Relaxed structures from a DFT study of SiCl2OCH3 adsorbed on Si-terminated HfSi(210) (axes b < c < a)

They can include metastable forms and reference structures, such as a clean host or a free molecule. Learned potentials proposed many of the starting structures, and made any amorphous part.

A slab (CCl2H3Hf24OSi25), relaxed in rev-vdW-DF2 with the first 20 atoms held:
56
Lattice="11.48 0 0 -4.7718 9.3161 0 0 0 25" pbc="T T F"
Si 0.788 1.233 6
Si 4.815 4.577 6
Si -1.598 5.891 6
Si 2.429 9.235 6
Hf 9.566 1.217 6.156
Hf 3.223 2.393 6.156
Hf 7.18 5.875 6.156
Hf 0.837 7.051 6.156
Hf 6.514 2.595 6.669
Hf 0.172 3.771 6.669
Hf 4.129 7.253 6.669
Hf -2.214 8.428 6.669
Si 4.923 0.411 6.825
Si 8.95 3.754 6.825
Si 2.537 5.069 6.825
Si 6.564 8.412 6.825
Si 2.329 3.303 8.543
Si 7.395 4.618 8.543
Si -0.057 7.961 8.543
Si 5.009 9.276 8.543
Hf 2.307 9.285 8.74
Hf 0.736 1.112 8.759
Hf 4.691 4.609 8.767
Hf -1.648 5.775 8.75
Hf 9.177 2.487 9.243
Hf 1.643 5.992 9.212
Hf 6.802 7.132 9.238
Hf 4.036 1.348 9.25
Si 0.071 3.763 9.344
Si -2.313 8.428 9.348
Si 6.463 2.526 9.419
Si 4.083 7.175 9.39
Hf 2.244 3.372 11.181
Hf 7.371 4.564 11.193
Hf -0.162 8.012 11.165
Si 2.529 7.959 11.176
Hf 4.989 9.204 11.197
Si -2.53 6.755 11.332
Si -0.136 2.106 11.359
Si 4.961 3.347 11.393
Hf 1.593 0.106 11.629
Hf -0.802 4.766 11.608
Hf 6.773 1.189 11.831
Hf 4.335 5.956 11.803
Si 9.058 2.616 12.008
Si 1.557 5.891 12.01
Si 6.697 7.217 12.035
Si 3.981 1.218 12.071
Si 4.167 9.069 13.681
O 7.285 0.325 13.855
Cl 3.915 6.844 14.319
H 1.148 8.395 14.82
C 6.402 0.055 14.974
H 5.644 0.847 15.007
Cl 9.764 0.453 15.49
H 6.99 0.054 15.901

A slab (CCl2H3Hf24OSi25), relaxed in rev-vdW-DF2 with the first 20 atoms held:
56
Lattice="11.48 0 0 -4.7718 9.3161 0 0 0 25" pbc="T T F"
Si 0.788 1.233 6
Si 4.815 4.577 6
Si -1.598 5.891 6
Si 2.429 9.235 6
Hf 9.566 1.217 6.156
Hf 3.223 2.393 6.156
Hf 7.18 5.875 6.156
Hf 0.837 7.051 6.156
Hf 6.514 2.595 6.669
Hf 0.172 3.771 6.669
Hf 4.129 7.253 6.669
Hf -2.214 8.428 6.669
Si 4.923 0.411 6.825
Si 8.95 3.754 6.825
Si 2.537 5.069 6.825
Si 6.564 8.412 6.825
Si 2.329 3.303 8.543
Si 7.395 4.618 8.543
Si -0.057 7.961 8.543
Si 5.009 9.276 8.543
Hf 2.309 9.287 8.737
Hf 0.736 1.112 8.756
Hf 4.69 4.607 8.765
Hf -1.647 5.774 8.75
Hf 9.176 2.488 9.246
Hf 1.642 5.993 9.212
Hf 6.8 7.133 9.238
Hf 4.036 1.35 9.25
Si 0.07 3.762 9.344
Si -2.313 8.428 9.346
Si 6.463 2.526 9.424
Si 4.081 7.172 9.388
Hf 2.24 3.373 11.179
Hf 7.375 4.562 11.197
Hf -0.165 8.02 11.169
Si 2.519 7.969 11.171
Hf 4.988 9.19 11.2
Si -2.52 6.753 11.329
Si -0.142 2.099 11.355
Si 4.958 3.356 11.392
Hf 1.595 0.106 11.627
Hf -0.807 4.757 11.608
Hf 6.764 1.194 11.828
Hf 4.325 5.972 11.812
Si 9.055 2.596 12.024
Si 1.552 5.889 12.009
Si 6.71 7.208 12.022
Si 3.971 1.231 12.068
Si 4.385 8.623 13.68
O 4.062 6.92 13.885
Cl 7.058 0.204 14.266
H 3.791 5.213 15.026
H 2.405 6.358 15.022
C 3.501 6.271 15.053
Cl 5.342 9.078 15.504
H 3.904 6.747 15.957

A slab (CCl2H3Hf24OSi25), relaxed in rev-vdW-DF2 with the first 20 atoms held:
56
Lattice="11.48 0 0 -4.7718 9.3161 0 0 0 25" pbc="T T F"
Si 0.788 1.233 6
Si 4.815 4.577 6
Si -1.598 5.891 6
Si 2.429 9.235 6
Hf 9.566 1.217 6.156
Hf 3.223 2.393 6.156
Hf 7.18 5.875 6.156
Hf 0.837 7.051 6.156
Hf 6.514 2.595 6.669
Hf 0.172 3.771 6.669
Hf 4.129 7.253 6.669
Hf -2.214 8.428 6.669
Si 4.923 0.411 6.825
Si 8.95 3.754 6.825
Si 2.537 5.069 6.825
Si 6.564 8.412 6.825
Si 2.329 3.303 8.543
Si 7.395 4.618 8.543
Si -0.057 7.961 8.543
Si 5.009 9.276 8.543
Hf 4.693 4.627 8.739
Hf 0.738 1.117 8.75
Hf -1.65 5.77 8.759
Hf 2.305 9.267 8.768
Hf 4.028 1.334 9.212
Hf 9.188 2.474 9.238
Hf 6.791 7.145 9.243
Si 0.073 3.77 9.348
Hf 1.651 6.006 9.25
Si -2.315 8.421 9.344
Si 6.469 2.516 9.39
Si 4.077 7.184 9.419
Si 4.915 3.301 11.176
Hf 2.224 3.354 11.165
Hf 7.374 4.546 11.196
Hf -0.142 8.03 11.181
Hf 4.984 9.222 11.193
Si -0.144 2.096 11.332
Si -2.522 6.763 11.359
Si 2.575 8.005 11.393
Hf 1.584 0.108 11.609
Hf -0.793 4.764 11.629
Hf 6.721 1.297 11.803
Hf 4.388 5.847 11.832
Si 3.943 1.232 12.01
Si 9.083 2.559 12.034
Si 6.672 7.275 12.008
Si 1.596 5.875 12.071
Si 6.553 4.411 13.681
O 4.9 4.982 13.855
Cl 6.304 2.185 14.319
H 3.558 3.723 14.837
C 4.018 4.712 14.976
H 3.243 5.488 14.991
Cl 7.381 5.112 15.489
H 4.601 4.74 15.905

A slab (CCl2H3Hf24OSi25), relaxed in rev-vdW-DF2 with the first 20 atoms held:
56
Lattice="11.48 0 0 -4.7718 9.3161 0 0 0 25" pbc="T T F"
Si 0.788 1.233 6
Si 4.815 4.577 6
Si -1.598 5.891 6
Si 2.429 9.235 6
Hf 9.566 1.217 6.156
Hf 3.223 2.393 6.156
Hf 7.18 5.875 6.156
Hf 0.837 7.051 6.156
Hf 6.514 2.595 6.669
Hf 0.172 3.771 6.669
Hf 4.129 7.253 6.669
Hf -2.214 8.428 6.669
Si 4.923 0.411 6.825
Si 8.95 3.754 6.825
Si 2.537 5.069 6.825
Si 6.564 8.412 6.825
Si 2.329 3.303 8.543
Si 7.395 4.618 8.543
Si -0.057 7.961 8.543
Si 5.009 9.276 8.543
Hf -1.647 5.774 8.749
Hf 2.307 9.282 8.743
Hf 0.735 1.111 8.758
Hf 4.691 4.611 8.764
Hf 4.035 1.348 9.247
Hf 9.177 2.487 9.245
Hf 1.643 5.995 9.215
Hf 6.8 7.133 9.238
Si 0.071 3.763 9.344
Si -2.312 8.428 9.348
Si 6.461 2.526 9.416
Si 4.079 7.178 9.394
Hf 2.241 3.371 11.178
Hf 7.375 4.56 11.191
Hf -0.158 8.015 11.169
Si 2.534 7.97 11.212
Hf 4.988 9.195 11.204
Si -2.524 6.754 11.329
Si -0.14 2.104 11.354
Si 4.957 3.344 11.381
Hf 1.589 0.105 11.629
Hf -0.801 4.763 11.61
Hf 6.759 1.208 11.818
Hf 4.34 5.941 11.797
Si 9.058 2.604 12.017
Si 1.56 5.892 12.013
Si 6.702 7.205 12.024
Si 3.968 1.224 12.062
Si 4.459 8.937 13.748
Cl 7.051 0.383 14.284
Cl 4.04 6.701 14.33
O 9.991 0.107 15.111
C 4.868 9.264 16.487
H 8.667 0.419 16.694
H 4.822 8.196 16.751
H 10.417 0.438 17.086

A slab (CCl2H3Hf24OSi25), relaxed in rev-vdW-DF2 with the first 20 atoms held:
56
Lattice="11.48 0 0 -4.7718 9.3161 0 0 0 25" pbc="T T F"
Si 0.788 1.233 6
Si 4.815 4.577 6
Si -1.598 5.891 6
Si 2.429 9.235 6
Hf 9.566 1.217 6.156
Hf 3.223 2.393 6.156
Hf 7.18 5.875 6.156
Hf 0.837 7.051 6.156
Hf 6.514 2.595 6.669
Hf 0.172 3.771 6.669
Hf 4.129 7.253 6.669
Hf -2.214 8.428 6.669
Si 4.923 0.411 6.825
Si 8.95 3.754 6.825
Si 2.537 5.069 6.825
Si 6.564 8.412 6.825
Si 2.329 3.303 8.543
Si 7.395 4.618 8.543
Si -0.057 7.961 8.543
Si 5.009 9.276 8.543
Hf 0.739 1.116 8.749
Hf 4.693 4.625 8.743
Hf -1.651 5.77 8.758
Hf 2.304 9.269 8.764
Hf 4.029 1.337 9.215
Hf 9.187 2.475 9.236
Hf 1.65 6.007 9.249
Hf 6.791 7.146 9.246
Si 0.074 3.771 9.347
Si -2.314 8.421 9.344
Si 6.465 2.519 9.396
Si 4.075 7.185 9.414
Si 4.918 3.312 11.209
Hf 2.228 3.358 11.169
Hf 7.37 4.54 11.198
Hf -0.145 8.029 11.179
Hf 4.989 9.22 11.191
Si -0.137 2.096 11.328
Si -2.526 6.761 11.355
Si 2.57 8.004 11.382
Hf 1.587 0.105 11.611
Hf -0.796 4.764 11.627
Hf 6.727 1.287 11.81
Hf 4.377 5.869 11.806
Si 3.947 1.235 12.014
Si 9.09 2.552 12.019
Si 6.672 7.266 12.019
Si 1.586 5.881 12.068
Si 6.784 4.329 13.738
Cl 6.455 2.057 14.319
Cl 4.7 5.031 14.304
H -2.067 5.352 14.464
O 7.49 4.846 15.136
C 8.902 4.907 15.341
H 9.314 3.903 15.528
H -2.396 5.547 16.213
